r2SCAN meta-GGA run on zinc blende ZnS, Na_Zn–Na_Zn complex, q = 0 finished: q_Bader(S) for one atom 4.5 Å from the defect center = -0.96 e, q_Bader(S) averaged over 2 atoms 4.9 Å from the defect center = -0.97 e, q_Bader(Zn) for one atom 5.0 Å from the defect center = 0.87 e, q_Bader(S) for one atom 5.3 Å from the defect center = -0.99 e
r2SCAN meta-GGA run on RuO₂ [#136], diffusion of interstitial sulfur, top saddle of the [001] path, S neighbours: 2 O, 1 Ru, Ru relaxed off ideal sites (remark: run without spin, though r2SCAN would give the crystal moments) finished: S Bader charge = 1.06 e, volume of the S atom's Bader basin = 10.8 Å^3